Simulation summary

[r2SCAN+rVV10] clean (001) face of HfO2 in the monoclinic phase, surface Hf atom (bonded to 5 O, and to F of the adsorbate; 0.9 Å below the adsorbate-free surface's top heavy atom) beside intact adsorbed SF6, coverage 0.95 per nm² (remark: the surface is metastable, as it has a lower form): shortest Hf-O bond distance = 1.96 Å, largest bond length d(Hf–O) = 2.26 Å, Hf–F bond length to the adsorbate = 2.47 Å